First-principles data

amorphous SiO2 with 4.1 OH per nm², reaction [C2H3O2]* + MoCl5 → Cl* + [C2H3O2]MoCl4 at a full inhibitor layer of acetic acid (bound by AcOH + OH* → C2H3O2* + H2O; 3.4 per nm²), less one molecule per cell,, 1.45 nm² cell, gas at 10 Pa by transition-state theory on rev-vdW-DF2//r2SCAN+rVV10 (remark: not checked against measurements; an unconfirmed saddle; one patch of a glass that a learned potential made; the slab has a lower form; with estimated vibrations) → lg(r_net / s⁻¹) per site, competing pathways excluded, T = 250 °C -7.4, lg(r_net / s⁻¹) per site, competing pathways excluded, T = 400 °C -5.9, lg(r_net / s⁻¹) per site, competing pathways excluded, T = 550 °C -5.0
β-Si3N4(0001) with 6.0 OH and 6.0 NH per nm², reaction O-H* + Hf(MeCp)2Me2 → O-Hf(MeCp)Me2* + MeCpH (Hf(MeCp)2Me2 = dimethylbis(methylcyclopentadienyl)hafnium), 1.50 nm² cell, gas at 10 Pa by transition-state theory on ωB97M-V//r2SCAN+rVV10 (remark: r2SCAN+rVV10 missed its lab check on sticking probabilities; a lower path may exist; the slab has a lower form; with estimated vibrations) → lg(r_net / s⁻¹) per site, competing pathways excluded, T = 150 °C -13.6, lg(r_net / s⁻¹) per site, competing pathways excluded, T = 250 °C -11.4, lg(r_net / s⁻¹) per site, competing pathways excluded, T = 350 °C -9.8, lg(r_net / s⁻¹) per site, competing pathways excluded, T = 450 °C -8.7